Simulation summary

At the transition-state theory on optB88-vdW//r2SCAN+rVV10 level, SiH4 adsorbed on amorphous SiO2 with 4.1 OH per nm² (1.45 nm² cell) (remark: not checked against measurements; one patch of a glass that a learned potential made; the slab has a lower form) shows a Arrhenius activation energy of molecular desorption (250 °C) of 0.32 eV, a log10 of the rate constant of molecular desorption in s⁻¹ (150 °C) of 10.2, a log10 of the rate constant of molecular desorption in s⁻¹ (250 °C) of 11.0, a log10 of the rate constant of molecular desorption in s⁻¹ (350 °C) of 11.5 and a log10 of the rate constant of molecular desorption in s⁻¹ (450 °C) of 11.8.